Q: What does r2SCAN+U and HSE06 give for Bi2MnGaO6 [P1]?
A: The low-frequency dielectric constant is 41.1.

Task: estimate the r2SCAN+U and HSE06 result for Zn$_{2}$FeSbO$_{6}$ [R3, no. 146].
Answer: low-frequency dielectric constant 18.5

Q: What does r2SCAN meta-GGA give for double perovskite Ba$_{2}$ScTaO$_{6}$?
A: The low-frequency dielectric constant is 38.4.

Task: estimate the r2SCAN meta-GGA result for Cs$_{3}$B$_{6}$H$_{12}$S$_{4}$Br [P6$_{3}$mc, no. 186].
Answer: low-frequency dielectric constant 5.5

Q: What does r2SCAN meta-GGA give for Ca$_{2}$BN$_{2}$Cl [Pnma, no. 62]?
A: The low-frequency dielectric constant is 8.3.

Q: What does r2SCAN and r2SCAN+rVV10 give for KHg(CN)$_{2}$I [Cmcm, no. 63]?
A: The low-frequency dielectric constant is 12.1.

Task: estimate the r2SCAN meta-GGA result for Sr$_{2}$PrSbO$_{6}$ [P2$_{1}$/c, no. 14].
Answer: low-frequency dielectric constant 17.5
As measured, Sr2PrSbO6 (tetragonal) has a static permittivity of 11 (at 1 MHz).

Task: estimate the r2SCAN meta-GGA result for PrP5 [P21/m].
Answer: low-frequency dielectric constant 13.5